Within PBEsol, V3Pb (space group Cmcm) (keeping the Ti3Pb lattice) is found to have a mean distance from the V site to its 12 nearest neighbours of 2.918 Å. Within PBEsol, VAu4 (space group C2/m) is found to have a mean distance from the V site to its 12 nearest neighbours of 2.837 Å.